Simulation summary

- monoclinic InGa6P4As3 in Cm, neutral phosphorus-site vacancy (site 2 of 4), simulation box of 42 atoms: DFT-HSE06 calculated energy gap between occupied and unoccupied states 0.000 eV
- trigonal CsGeO6I in P312, neutral hydrogen at an interstitial site, simulation box of 27 atoms: TASK calculated energy gap between occupied and unoccupied states 0.790 eV
- BeY3CrS7 in P63, Br substituting for S (site 2 of 3), 1 in 14: HISS (remark: not the ground state) calculated energy gap between occupied and unoccupied states 2.391 eV, net spin magnetisation per cell 7 Bohr magnetons, largest atomic spin magnetic moment 3.556 Bohr magnetons
- hexagonal WSTe in P-6m2, neutral tungsten-site vacancy (next to 6 S), simulation box of 24 atoms: HSE06+D3(BJ) (remark: doubtful: the moment doesn't fit the electron count, so bands are partly filled on this k-mesh) calculated energy gap between occupied and unoccupied states 0.000 eV, net spin magnetisation per cell 1 Bohr magnetons, largest atomic spin magnetic moment 0.078 Bohr magnetons
- In6Ga2As5Sb3 in Pm, Te substituting for Sb (next to 1 Ga and 3 In), 1 in 6: DFT-PBEsol calculated energy gap between occupied and unoccupied states 0.000 eV
- orthorhombic Ag2BiSbSe4 in Imma: rev-vdW-DF2 calculated energy gap between occupied and unoccupied states 0.083 eV
- monoclinic SnGe5Si8 in Cm, neutral silicon-site vacancy (site 4 of 8), simulation box of 42 atoms: DFT (LDA) calculated energy gap between occupied and unoccupied states 0.000 eV
- W2S2SeTe in P3m1: DFT-HSE06 calculated energy gap between occupied and unoccupied states 0.134 eV
- orthorhombic ordered Ga0.625Al0.375Sb in Cmm2, neutral aluminum-on-antimony antisite defect (next to 2 Al and 2 Ga), simulation box of 32 atoms: vdW-DF2 calculated energy gap between occupied and unoccupied states 0.000 eV
- orthorhombic ordered Sn0.375Ge0.375Si0.25 in Pmm2, substitutional gallium on the tin site (next to 4 Si), 1-in-12 replacement: DFT-PBEsol calculated energy gap between occupied and unoccupied states 0.000 eV
- rhombohedral Sr3YRhO6 in R-3c, substitutional manganese on the rhodium site, 1-in-4 replacement: DFT-PBEsol calculated energy gap between occupied and unoccupied states 0.766 eV
- inverse perovskite Ca3SnO, substitutional barium on the calcium site, 1-in-21 replacement: DFT-PBEsol calculated energy gap between occupied and unoccupied states 0.000 eV
- 2H-molybdenum ditelluride, substitutional lutetium on the molybdenum site, 1-in-8 replacement: DFT-HSE06 calculated energy gap between occupied and unoccupied states 0.000 eV
- cubic CaSiO3 perovskite in Pm-3m, Rh substituting for Ca, 1 in 8: DFT-HSE06 calculated energy gap between occupied and unoccupied states 2.827 eV, net spin magnetisation per cell 3 Bohr magnetons, largest atomic spin magnetic moment 2.511 Bohr magnetons
- tetragonal ordered NbGa1.5Al1.5 in P-4m2: WC calculated energy gap between occupied and unoccupied states 0.000 eV
- trigonal Cd3S2Te in P3m1, neutral cadmium-on-tellurium antisite defect, simulation box of 24 atoms: DFT-PBEsol calculated energy gap between occupied and unoccupied states 0.000 eV
- trigonal SbTe in P-3m1, substitutional tin on the antimony site (site 1 of 3), 1-in-24 replacement: HSE06+D3(BJ) calculated energy gap between occupied and unoccupied states 0.000 eV
- tetragonal TiS2 (titanium disulfide) in I41/amd, substitutional rhenium on the titanium site, 1-in-8 replacement: DFT-HSE06 (remark: doubtful: the moment doesn't fit the electron count, so bands are partly filled on this k-mesh) calculated energy gap between occupied and unoccupied states 0.000 eV, net spin magnetisation per cell 2.501 Bohr magnetons, largest atomic spin magnetic moment 2.051 Bohr magnetons
- rhombohedral SrNi2V2O8 in R-3, neutral vanadium-on-strontium antisite defect, simulation box of 52 atoms: HISS calculated energy gap between occupied and unoccupied states 3.297 eV, net spin magnetisation per cell 3 Bohr magnetons, largest atomic spin magnetic moment 2.278 Bohr magnetons
- trigonal TiSnPt2S8 in P3m1, neutral platinum-site vacancy (site 1 of 2), simulation box of 36 atoms: PBEsol0 (remark: doubtful: the moment doesn't fit the electron count, so bands are partly filled on this k-mesh) calculated energy gap between occupied and unoccupied states 0.000 eV, net spin magnetisation per cell 0.500 Bohr magnetons, largest atomic spin magnetic moment 0.106 Bohr magnetons
- epsilon-gallium selenide, substitutional lead on the selenium site (site 2 of 2), 1-in-16 replacement: DFT-HSE06 calculated energy gap between occupied and unoccupied states 0.000 eV
- triclinic AgInZrTe3 in P-1: DFT-HSE06 calculated energy gap between occupied and unoccupied states 0.195 eV
- monoclinic Ga7AlP2Sb6 in Cm: DFT-r2SCAN calculated energy gap between occupied and unoccupied states 0.000 eV
- monoclinic Cu2HgSnS2Se2 in C2, neutral mercury-site vacancy, simulation box of 32 atoms: DFT-r2SCAN calculated energy gap between occupied and unoccupied states 0.000 eV
- tetragonal BeCu2Cl4 in I-42m, neutral chlorine-site vacancy, simulation box of 35 atoms: CAM-B3LYP calculated energy gap between occupied and unoccupied states 4.022 eV, net spin magnetisation per cell 1 Bohr magnetons, largest atomic spin magnetic moment 0.173 Bohr magnetons
- trigonal Bi3Te2Se in P-3m1, neutral tellurium-on-selenium antisite defect, simulation box of 36 atoms: DFT-HSE06 calculated energy gap between occupied and unoccupied states 0.000 eV
- tetragonal Cu2CoSnSe4 (copper cobalt tin selenide) in I-42m: r2SCAN+rVV10 calculated energy gap between occupied and unoccupied states 0.191 eV
- orthorhombic CsRbAs3 in Fmmm, substitutional strontium on the cesium site, 1-in-6 replacement: optB88-vdW calculated energy gap between occupied and unoccupied states 0.000 eV
- trigonal InAl4BAs6 in P3m1, substitutional sulfur on the arsenic site (site 4 of 6), 1-in-24 replacement: DFT (LDA) calculated energy gap between occupied and unoccupied states 0.000 eV
- trigonal BaCaAu2Sb2 in P-3m1, neutral barium-site vacancy, simulation box of 24 atoms: DFT-HSE06 calculated energy gap between occupied and unoccupied states 0.000 eV
- monoclinic Cd4ZnS4Te in Cm, neutral sulfur-site vacancy (site 4 of 4), simulation box of 30 atoms: r2SCAN+SOC calculated energy gap between occupied and unoccupied states 0.000 eV
- hexagonal Bi2Si3O9 in P63/m, substitutional rhenium on the silicon site, 1-in-6 replacement: DD-RSH-CAM calculated energy gap between occupied and unoccupied states 3.977 eV, net spin magnetisation per cell 1 Bohr magnetons, largest atomic spin magnetic moment 0.521 Bohr magnetons